{"formula": "palmierite-type Ba₃Nb₂O₈", "sg": "R3̄m, No. 166", "xc": "DFT-HSE06", "formation energy from the elements [eV per atom]": -3.06}
{"formula": "CuGeF₆", "sg": "P3̄1c, No. 163", "xc": "DFT-r2SCAN", "formation energy from the elements [eV per atom]": -2.29}